Calculated properties

According to r2SCAN meta-GGA, InSc3O6 (Cm, No. 8) has a calculated energy band gap of 4.16 eV.